amorphous InGaZnO4 with a low mass density of 5.53 g cm⁻³, Ga atom (bonded to 4 O; 3.94 Å from the defect) at an O vacancy holding one H (charge +1; as H on metal; the missing O was bonded to 2 In and 1 Zn; nearest metals In at 2.1 Å, In at 2.1 Å, Zn at 2.7 Å, Zn at 3.6 Å and Zn at 3.6 Å); r²SCAN (remark: such values missed their lab check; a learned potential made the glass); quadrupole coupling C_Q of ⁷¹Ga -24.0 MHz; field-gradient asymmetry η 0.50